When In-doped layered hexagonal AlN (8.33% of cation sites, layers held flat) (epitaxially strained to the (0001) plane of the wurtzite phase at +1% biaxial strain, single Al44In4N48 SQS) is calculated with HSE06 on r2SCAN+rVV10 geometries (remark: not checked against measurements), the energy referenced to the wurtzite film is 394.1 meV per formula unit.
We ran HSE06 on undoped tetragonal ZrO2 (P42/nmc) with charge-uncompensated vacancies on 1.56% of O sites (unstrained Zr32O63 supercell) (remark: not checked against measurements) and found that its theoretical VBM–CBM gap (counting any defect levels) is 2.27 eV.
We ran harmonic transition-state theory on r2SCAN+rVV10//rev-vdW-DF2 on the reaction TaCp(CO)4* → TaCp(CO)3* + CO* on Al-terminated Al3Ta(110) (remark: the same calculation in rev-vdW-DF2 missed its lab check on barriers) and found that its lg(k_fwd/s⁻¹) at 200 °C is 8.7, its lg(k_fwd/s⁻¹) at 300 °C is 9.2, its lg(k_fwd/s⁻¹) at 400 °C is 9.5, its common logarithm of the rate constant of the back reaction in s⁻¹ per site, at 300 °C and unit coverages is -0.2 and its log₁₀ of the surface reaction probability per collision from the gas phase at 300 °C is -1.4.
When Pt (No. 225) ((111)[-1-12] shear loading, all other σij = 0) is calculated with r2SCAN (remark: a lower, probably false magnetic state was set aside; past the first instability in r2SCAN), the minimum phonon frequency over q-points commensurate with a small supercell at a shear strain of 7% (excluding acoustic modes at Γ, imaginary given as negative) is 1.72 THz and the minimum phonon frequency over q-points commensurate with a small supercell at a shear strain of 12.2% (excluding acoustic modes at Γ, imaginary given as negative) is 1.18 THz.
When transition state 2 of the GeH(OH)2-SiH3 + OH⁻ reaction in aqueous solution (Ge–Si scission, cluster model of SiGe) (3 further explicit waters, etchant at 1 mol/L, associative path; at this point: Ge-Si breaks) is calculated with ωB97M-V/SMD//B3LYP-D4, the Ge-Si WBO (bond to leaving group) is 0.22, the IAO-derived charge of the germanium center is 1.40 e and the net atomic charge of the leaving Si from IAO population analysis is -0.27 e.
We ran HISS on a substitutional gold impurity at the hafnium site (Au_Hf) in m-HfO2 (net magnetization 0 μB (q = +1), 1 μB (q = 0), metastable geometry for q = 0) (remark: one charge is never the lowest (negative U); such barriers missed their lab check, and real ones can be far lower) and found that its electron capture barrier from Marcus theory (initial charge state +1) is 1.58 eV.
When the gas-phase dissociative ionization e⁻ + GeMeF2 → GeMeF⁺ + F + 2 e⁻ is calculated with CCSD(T)//ωB97X-D3(BJ) (remark: not checked against measurements), the thermochemical threshold at 0 K is 12.97 eV.
We ran r2SCAN-D4//ωB97X-D3(BJ) on the gas-phase silylation Ir(EtCp)(chd) + SiH4 → Ir(SiH3)(chd) + EtCpH (EtCpH: 1-ethylcyclopentadiene, chd: 1,3-cyclohexadiene) (remark: not checked against measurements; the saddle lies below the separated products; part of the path wasn't followed, so the barrier may be higher) and found that its enthalpy of activation at 298 K (singlet pathway, from separated reactants) is 84.0 kJ/mol.
We ran optB88-vdW//r2SCAN+rVV10 on the reaction RuO4 → RuO3* + O* at a full inhibitor layer of bis(dimethylamino)dimethylsilane (bound by SiMe2(NMe2)2 → SiC4H12N* + C2H6N*; 1.1 per nm²), less one molecule per cell, on bare (100) face of TiN (cell footprint 1.78 nm²) (remark: not checked against measurements; its electronic state is in doubt; other bonds change too) and found that its reaction energy from the separated reactants to the adsorbed products is -8.09 eV.
We ran r2SCAN on an O atom (bonded to 2 In, 1 Ga and 1 Zn; 3.01 Å from the defect) at an O vacancy holding one H (charge +1; as H on metal; the missing O was bonded to 2 In and 1 Zn; nearest metals In at 2.1 Å, In at 2.1 Å, Zn at 2.3 Å, Ga at 2.9 Å and Zn at 3.1 Å) in InGaZnO4 (amorphous) (remark: such values missed their lab check; a learned potential made the glass; the structure isn't a minimum in HSE06; the sign means little, as η is near 1) and found that its C_Q (e²qQ/h) of ¹⁷O is -2.54 MHz and its EFG tensor asymmetry is 0.93.
When an adatom of F on the Se face on free-standing monolayer MoSSe (Janus 2H) is calculated with HSE06 (remark: not checked against measurements), the ΔHf(q = 0) vs F2 gas is -0.42 eV.
When a Ga atom (with a share of the trapped electrons; neighbours O at 1.82, 1.94 and 1.96 Å; nearest metal Zn at 2.42 Å; 1.76 Å from the defect) at an O vacancy (charge 0; the missing O was bonded to 1 In, 1 Ga and 2 Zn; nearest metals Ga at 1.8 Å, Zn at 1.9 Å, Zn at 2.4 Å, In at 2.5 Å and In at 3.4 Å) in amorphous phase of In-Ga-Zn-O with 3:1:2 cation stoichiometry is calculated with HSE06 on r2SCAN geometries (remark: such values missed their lab check; a learned potential made the glass), the NQCC C_Q for Ga-71 is 21.2 MHz and the EFG tensor asymmetry is 0.60.
We ran r2SCAN-D4//ωB97X-D3(BJ) on the gas-phase formation of Zn(C2H5)(SiH3) and SiH3CH2CH3 from Zn(C2H5)2 and Si2H6 by silylation (remark: not checked against measurements) and found that its reaction enthalpy ΔHr (298 K) is -40.5 kJ/mol.
When carbon in an interstitial position (C_i) in monoclinic Ga2O3 (charge +2, C1 symmetry, local vibrational mode: the 2nd highest of 3, mainly a stretch of O-C) is calculated with r2SCAN, the fractional contribution of the defect's carbon atom to the kinetic energy of the mode is 0.69 and the normalized kinetic energy distribution (KED) weight in the mode for a neighboring O atom 1.31 Å away from the defect's C is 0.29.
We ran harmonic transition-state theory on RPBE//rev-vdW-DF2 on the reaction MoCp(NO)* → Mo(Cp)* + NO* on Mo(321) (remark: a lower path, on which other bonds change too, may exist) and found that its lg(k_fwd/s⁻¹) at 200 °C is 11.9, its lg(k_fwd/s⁻¹) at 300 °C is 12.3, its lg(k_fwd/s⁻¹) at 400 °C is 12.6 and its common logarithm of the rate constant of the back reaction in s⁻¹ per site, at 300 °C and unit coverages is 11.5.
When a free-standing 0.91 nm thick (010) film of TiSi (Pnma) (5 atomic layers) is calculated with PBEsol on rescaled r2SCAN geometries (remark: this method missed its lab check on elements' work functions), the work function Φ is 3.98 eV.
We ran ωB97M(2)//PBE0-D3(BJ) on the gas-phase reaction TeCl(OH) → TeCl + OH (remark: not checked against measurements; spin-orbit coupling is treated only roughly) and found that its reaction enthalpy for bond cleavage at 298 K is 271.3 kJ/mol.
When gaseous GaH3(OH2)⁻ (doublet, in loosely held pieces, anion of: aquatrihydridogallium) is calculated with ωB97X-D3(BJ), the zero-point energy correction is 1.129 eV, the harmonic wavenumber of the lowest-frequency vibration is 99 cm^-1 and the highest ν_harm is 3794 cm^-1.
We ran r2SCAN+rVV10//rev-vdW-DF2 on the reaction Ir(MeCp)(cod)* + O* → Ir(cyclo[CCH2CH2CHCHCH2CH2CH])(MeCp)* + OH* on Ir(111) (cod: 1,5-cyclooctadiene) (remark: the same calculation in rev-vdW-DF2 missed its lab check; a lower path, on which other bonds change too, may exist) and found that its activation barrier from reactants adsorbed at infinite separation is 1.12 eV.
We ran RPBE ΔSCF on r2SCAN+rVV10 geometries on a surface Ru atom (bonded to 6 Al and 4 Ru, and to C and Al of the adsorbate; 0.2 Å above the adsorbate-free surface's top heavy atom) beside intact adsorbed AlMe2Cl on bare (110) face of RuAl (adsorbed at an areal density of 1.00/nm²) (remark: its lab check passed, but had no case like this; at best metastable, as a reacted form is lower) and found that its Ru 3d5/2 BE shift from the substrate signal is 0.23 eV.
When the reaction O-Hf(NEt2)3* + H2O → O-Hf(NEt2)2(OH)* + HNEt2 (co-reactant's ligand exchange; following O-H* + Hf(NEt2)4 → O-Hf(NEt2)3* + HNEt2; the grafted Hf is bonded to one O and one OH of the surface) on low-cristobalite SiO2(101) with 4.9 single silanol groups per square nanometre (cell cross-section 1.63 nm² parallel to the surface) is calculated with r2SCAN+rVV10, the TS distance between the Hf and O atoms that become bonded is 3.19 Å, the TS distance between the H and O atoms that become bonded is 1.65 Å, the TS distance between the H and N atoms that become bonded is 1.76 Å, the TS bond length of the shorter of the two O–H bonds that are cleaved is 0.99 Å, the transition-state interatomic distance of the O–H bond broken in the reaction, larger of two values is 1.01 Å and the TS bond length of the Hf–N bond that is cleaved is 2.11 Å.
We ran HSE06 ΔSCF on r2SCAN geometries on an O atom (neighbours Ga at 1.86 Å (which has 3 O), Ga at 1.89 Å (5 O), Zn at 1.93 Å (4 O); 2.48 Å from the defect) at an O vacancy (charge 0; the missing O was bonded to 2 Ga and 1 Zn; nearest metals Ga at 1.5 Å, Ga at 1.6 Å, Zn at 2.1 Å, Zn at 3.4 Å and Ga at 3.5 Å) in amorphous phase of In-Ga-Zn-O with 1:2:1 cation stoichiometry (remark: not checked against measurements; a learned potential made the glass) and found that its ΔEB(O 1s) with respect to the pristine-film O average is -0.14 eV.
We ran r2SCAN on wurtzite-type AlN with magnesium substituted on 25% and tantalum on 12.5% of the cation sites (zero stress, one Al30Mg12Ta6N48 special quasirandom structure (SQS)) and found that its c-axis longitudinal acoustic velocity with piezoelectric stiffening is 7.93 km s⁻¹.
We ran B3LYP-D4/C-PCM on the third transition state in the aqueous cleavage of the Si-O bond of Si(OSiH3)2(OCH3)-OSiH3 (a cluster model of SiO2) by water (helped by H3PO4) (3 further explicit waters, etchant at 1 mol/L, associative path; at this point: H transfer) and found that its interatomic distance r(Si-O) for the bond to the departing group is 1.641 Å and its magnitude of the unstable-mode frequency is 270 cm^-1.
We ran r2SCAN on carbon in an interstitial position (C_i) in Rh (No. 225) (remark: not checked against measurements) and found that its formation energy relative to the most stable C site is 0.00 eV.
When the migration of a substitutional Ir impurity atom into a neighboring V_Ru in Ru (No. 194) (2.64 Å hop along (0.33, 0.67, 0.5) in fractional coordinates) is calculated with RPBE (remark: not checked against measurements), the forward hop barrier is 2.46 eV.
We ran r2SCAN + spin-orbit coupling + Boltzmann transport on LaPt (No. 63) (remark: the same calculation in r2SCAN missed its lab check) and found that its ρph along the a axis at 673 K is 49.4 μΩ-cm, its b-axis phonon-limited resistivity at 673 K is 75.6 μΩ-cm, its ρc(673 K), phonon-limited is 36.7 μΩ-cm and its direction-averaged phonon-limited resistivity at 673 K is 49.4 μΩ-cm.
When substitutional bismuth (Bi_C) in diamond (C) (defect charge +1, carrier-phonon scattering not included) is calculated with r2SCAN + T-matrix and Boltzmann transport (remark: this method missed its lab check on dopants that give free carriers; rough, as it's largely extrapolated to long waves), the phonon heat conductivity for 1 × 10²¹ defects per cubic centimeter at 300 K is 77.2 W/(m K).
We ran r2SCAN+rVV10 with PBEsol's Born charges and ε∞ on rutile TiO2 with 1 Lu for Ti and 1 Ta for Ti in 8 formula units (lowest arrangement found, stress-free, space group Cm, the ideal rutile cell's axes a ≤ b, single domain at 0 K and fixed strain) (remark: this method missed its lab check; the cell is polar, so this may be a frozen ferroelectric's response; undoped rutile TiO2 comes out much too soft) and found that its b-axis large-signal dielectric constant κ for a ±1 MV/cm field swing is 165, its polarization change ΔP along b under a field of 1 MV/cm applied in the stiffer sense is 12.16 μC/cm², its Wst (1 MV/cm, E ∥ b, stiffer sense) is 5.04 J/cm³, its P_ind along b at 1 MV/cm (softer field polarity) is 16.91 μC/cm² and its b-axis energy storage density (ESD) at 1 MV/cm in the softer sense is 8.92 J/cm³.
When SiH3(NiPr2) on a Ge(100)-(2×1) slab whose dimer atoms each carry one Cl (coverage 0.78 per nm², reacted: split into SiC6H16NCl (with Cl from the surface, unbound) and H (on Ge), 1 Si-H bond opened) is calculated with rev-vdW-DF2//r2SCAN+rVV10 (remark: not checked against measurements; other products may be lower), the adsorption energy of the reacted state relative to the gas-phase molecule (negative if exothermic) is -0.92 eV.
When the unimolecular decomposition of isolated Mo(PF3)⁺ to PF3 and Mo⁺ is calculated with ωB97M-V//ωB97X-D3(BJ) (remark: not checked against measurements), the dissociation energy D_0 is 0.92 eV.
We ran r2SCAN on Hf0.5Zr0.5O2 in the polar orthorhombic Pca2_1 structure with Al replacing 6.25% and Ce replacing 3.12% of the cations, charge-balanced by vacancies on 1.56% of the O sites (0 GPa, Zr15Hf14Al2CeO63 quasirandom supercell, single configuration, single domain, 1-axis on the long axis, 3-axis on the polarization vector as defined from cubic fluorite) (remark: not checked against measurements) and found that its piezo coefficient d33 is -2.5 pm/V, its piezo coefficient d31 is -3.7 pm/V, its piezo coefficient d32 is -2.1 pm/V, its piezo coefficient d15 is -3.9 pm/V, its piezo coefficient d24 is 8.9 pm/V and its d33,f piezo coefficient of a clamped thin film (c-axis direction) is -4.14 pm/V.